Computed values

CH3CHCH2(ads) → CH3CHCH(ads) + H(ads) on Si-terminated C54-phase TiSi2(111) | RPBE//rev-vdW-DF2 (remark: the reactant is unbound in this method, so this means little) | activation energy from the adsorbed reactant: 0.86 eV
Al–Cp bond cleavage in adsorbed Al(CH3CH(CH2)CH3)(Cp) that leaves both Al(CH3CH(CH2)CH3) and Cp bound to Al/Sc-terminated Al3Sc(111) | r2SCAN+rVV10//rev-vdW-DF2 (remark: the same calculation in rev-vdW-DF2 missed its lab check) | activation energy from the adsorbed reactant: 0.12 eV
reaction Pt(CH3)2(cod)* → Pt(CH3)2* + cod* on Si-terminated PtSi(011) (axes b < a < c), cod: 1,5-cyclooctadiene | RPBE//rev-vdW-DF2 (remark: it probably has a faster way to split; DFT didn't follow the whole path; the saddle is mainly another motion than the bond's breaking) | activation energy from the adsorbed reactant: 0.67 eV | transition-state energy referenced to the vapor-phase reactant: 0.44 eV
Ta(HCl)(NH)Cl* decomposition to Ta(NH)Cl* and HCl* over the N-terminated (10-11) facet of epsilon-TaN | RPBE//rev-vdW-DF2 (remark: only an estimate, as no saddle converged; a reactant or product has no intact minimum) | activation energy from the adsorbed reactant: 0.50 eV
CNH2* → CNH* + H* on Al/Rh-terminated RhAl(110) | rev-vdW-DF2 (remark: this method missed its lab check; a much lower path may exist) | activation energy from the adsorbed reactant: 1.36 eV
the reaction BHF2* → BF2* + H* on W(110) | rev-vdW-DF2 (remark: this method missed its lab check) | activation energy from the adsorbed reactant: 0.21 eV | transition-state energy referenced to the vapor-phase reactant: -1.01 eV
reaction Al(N(CH3)2)(EtCp)* → Al(EtCp)* + N(CH3)2* on Al-terminated RuAl(100) | rev-vdW-DF2 (remark: this method missed its lab check) | activation energy from the adsorbed reactant: 0.94 eV
SiClI3* → SiI3* + Cl* on the Si-terminated tetragonal WSi2(112) surface | rev-vdW-DF2 (remark: this method missed its lab check; an adsorbate has partly split) | activation energy from the adsorbed reactant: 0.39 eV
the reaction MoO(C6H6)* → Mo(C6H6)* + O* on Mo(110) precovered with 10.7 O per nm², 1.12 nm² cell | RPBE//rev-vdW-DF2 (remark: the layer rearranges into a higher form than its reference, and a lower one may exist; the layer has a lower arrangement that the search missed; the barrier may be far too high, as the path may not begin at the reactant's lowest pose; only an estimate, as no saddle converged) | activation energy from the adsorbed reactant: 1.79 eV
the reaction CH3N(CH3)CH2C* → CH3N(CH3)CHC* + H* on Al/Ni-terminated NiAl(110) | optB88-vdW//rev-vdW-DF2 (remark: the same calculation in rev-vdW-DF2 missed its lab check) | activation energy from the adsorbed reactant: 0.85 eV
the reaction Al(iPr-amd)(C2H5)* → Al(C2H5)* + iPr-amd* on Al/Co-terminated CoAl(110), iPr-amd: N,N'-diisopropylacetamidinate | RPBE//rev-vdW-DF2 | activation energy from the adsorbed reactant: 1.09 eV
AlHF2(ads) → AlHF(ads) + F(ads) on the Ru(0001) surface | optB88-vdW//rev-vdW-DF2 (remark: the same calculation in rev-vdW-DF2 missed its lab check) | activation energy from the adsorbed reactant: 1.01 eV | transition-state energy referenced to the vapor-phase reactant: -1.34 eV
the reaction NH3* → NH2* + H* on Si-terminated tetragonal MoSi2(112) | r2SCAN+rVV10//rev-vdW-DF2 (remark: the same calculation in rev-vdW-DF2 missed its lab check) | activation energy from the adsorbed reactant: 0.93 eV | transition-state energy referenced to the vapor-phase reactant: -0.16 eV
the reaction C2H2* → CHC* + H* on Si-terminated IrSi(011) (axes b < a < c) | RPBE//rev-vdW-DF2 | activation energy from the adsorbed reactant: 1.23 eV | transition-state energy referenced to the vapor-phase reactant: -0.34 eV
reaction Si(CH3)(N(C(CH3)(NCH3))(CH3))* → Me-amd* + SiCH3* on Ir(111), Me-amd: N,N'-dimethylacetamidinate | RPBE//rev-vdW-DF2 | activation energy from the adsorbed reactant: 0.19 eV
SiF2N(CH3)2* → N(CH3)2* + SiF2* on Co/Si-terminated CoSi(100) | rev-vdW-DF2 (remark: this method missed its lab check) | activation energy from the adsorbed reactant: 0.86 eV
*Al(CH3CH(CH2)CH3)3Cl → *Al(CH3CH(CH2)CH3)2Cl + *CH3CH(CH2)CH3 on IrAl(110) (Al/Ir termination) | rev-vdW-DF2 (remark: this method missed its lab check; a bond is so stretched that an adsorbate may be little more than its pieces; the path may not begin at the reactant's pose; DFT didn't follow the whole path) | activation energy from the adsorbed reactant: 0.16 eV
reaction cyclo[CCCCHCH]* → CCHCHCC* on Sc/Si-terminated ScSi(010) (axes c < a < b) | RPBE//rev-vdW-DF2 | activation energy from the adsorbed reactant: 1.13 eV
SiHOCH3(a) → CH3O(a) + SiH(a) at the Si-terminated NbSi2(10-12) surface | r2SCAN+rVV10//rev-vdW-DF2 (remark: the same calculation in rev-vdW-DF2 missed its lab check; the surface itself rearranges) | activation energy from the adsorbed reactant: 0.26 eV
SiHCH2CHCH2* → SiCH2CHCH2* + H* on Ni/Si-terminated NiSi(111) | r2SCAN+rVV10//rev-vdW-DF2 (remark: the same calculation in rev-vdW-DF2 missed its lab check; the surface itself rearranges; the saddle is mainly another motion than the bond's breaking) | activation energy from the adsorbed reactant: 0.73 eV
the reaction CH2CHCHCHO* → CH2CHCHCO* + H* on Rh(111) | RPBE//rev-vdW-DF2 | activation energy from the adsorbed reactant: 0.37 eV
SiCl2CH3(a) → CH3(a) + SiCl2(a) at the Si-terminated Mo3Si(110) surface | rev-vdW-DF2 (remark: this method missed its lab check) | activation energy from the adsorbed reactant: 1.09 eV
reaction SiCl2I* → SiCl2* + I* on Si-terminated ZrSi2(021) (axes c < a < b) | optB88-vdW//rev-vdW-DF2 (remark: the same calculation in rev-vdW-DF2 missed its lab check) | activation energy from the adsorbed reactant: 0.10 eV
Ti(NH2)F* → TiF* + NH2* on N/Ti-terminated TiN(100) | RPBE//rev-vdW-DF2 (remark: the saddle is mainly another motion than the bond's breaking) | activation energy from the adsorbed reactant: 1.64 eV
the reaction MoO(NH3)* → Mo(NH3)* + O* on Mo/N-terminated β-Mo2N(001) | r2SCAN+rVV10//rev-vdW-DF2 (remark: the same calculation in rev-vdW-DF2 missed its lab check) | activation energy from the adsorbed reactant: 1.23 eV
the reaction AlClI2* → AlI2* + Cl* on Al-terminated θ-CuAl2(001) | optB88-vdW//rev-vdW-DF2 (remark: the same calculation in rev-vdW-DF2 missed its lab check) | activation energy from the adsorbed reactant: 0.34 eV | transition-state energy referenced to the vapor-phase reactant: -1.87 eV
Hf(NH2)Cl3* → HfCl3* + NH2* on Hf/N-terminated HfN(100) | r2SCAN+rVV10//rev-vdW-DF2 (remark: the same calculation in rev-vdW-DF2 missed its lab check; the program warned about an electronic state) | activation energy from the adsorbed reactant: 1.62 eV
the reaction Al(CH3)2BrCl* → Al(CH3)BrCl* + CH3* on Al-terminated Al3Ta(110) | RPBE//rev-vdW-DF2 (remark: only an estimate, as no saddle converged) | activation energy from the adsorbed reactant: 1.13 eV
reaction Ni(dmap)2* → Ni(CH3N(CH2)CH2CH(CH3)O)(dmap)* + H* on Ni(111), dmap: 1-dimethylamino-2-propoxide | optB88-vdW//rev-vdW-DF2 (remark: the same calculation in rev-vdW-DF2 missed its lab check) | activation energy from the adsorbed reactant: 0.92 eV | transition-state energy referenced to the vapor-phase reactant: -1.61 eV
the reaction CH3NH* → CH3* + NH* on Co(0001) | r2SCAN+rVV10//rev-vdW-DF2 (remark: the same calculation in rev-vdW-DF2 missed its lab check) | activation energy from the adsorbed reactant: 1.26 eV
AlHF2(ads) → AlHF(ads) + F(ads) on Al-terminated Al3Ti(110) | optB88-vdW//rev-vdW-DF2 (remark: the same calculation in rev-vdW-DF2 missed its lab check) | activation energy from the adsorbed reactant: 0.63 eV | transition-state energy referenced to the vapor-phase reactant: -1.23 eV
reaction cyclo[CH2CH2CH2CHCH]* → cyclo[CH2CH2CHCHCH]* + H* on Si-terminated TiSi(210) (axes b < c < a) | RPBE//rev-vdW-DF2 | activation energy from the adsorbed reactant: 1.08 eV | transition-state energy referenced to the vapor-phase reactant: 1.14 eV